Calculated properties

Compound & Theory & Remark & Result \\
\hline
film of Ge₂ON₂(010) [Cmc2₁] on GaF₃(011̄2) [R3̄c] & r2SCAN+rVV10 & - & work of separation 1.86 J/m²; shortest distance across 1.79 Å; interface dipole -2.00 eV \\
BiOCl(001) [P4/nmm]/BaTiO₃(112̄0) [R3m] junction & r2SCAN+rVV10 with HSE06 band edges & - & valence offset (film less substrate) -0.855 eV; conduction offset (film less substrate) -1.16 eV \\
P6/mmm TiB2(0001) on I4/mmm Ba4As2O(001), fit 3 & r2SCAN+rVV10 with HSE06 band edges & this method failed a lab check: a barrier's change between two metals on one substrate & electron barrier 1.03 eV; hole barrier 0.105 eV \\
Ag(111) contact to 1L ZrSe₃ & r2SCAN+rVV10 & the sheet didn't stay whole & unrelaxed work of separation 1.20 J/m²; spacing 2.61 Å; work function of the contact 4.50 eV; change of vacuum level on adding the sheet 0.422 eV \\
film of LiTl(100) [Pm3̄m] on HfC(100) [Fm3̄m] & r2SCAN+rVV10 & - & work of separation 1.47 J/m²; shortest distance across 2.17 Å; contact potential -0.410 eV \\
film of CuGaSe₂(110) [I4̄2d] on NbRuSb(110) [F4̄3m] & r2SCAN+rVV10 & - & work of separation 1.67 J/m²; shortest distance across 2.50 Å; interface dipole 0.878 eV \\
film of ScAs(100) [Fm3̄m] on Ag₃Sn(001) [Pmmn] & r2SCAN+rVV10 & - & work of separation 0.902 J/m²; shortest distance across 2.59 Å; contact potential -0.0677 eV \\
Fm-3m La(111) on P63/mmc WSe2(0001) & r2SCAN+rVV10 & this method failed a lab check: work of separation & work of separation 1.13 J/m² \\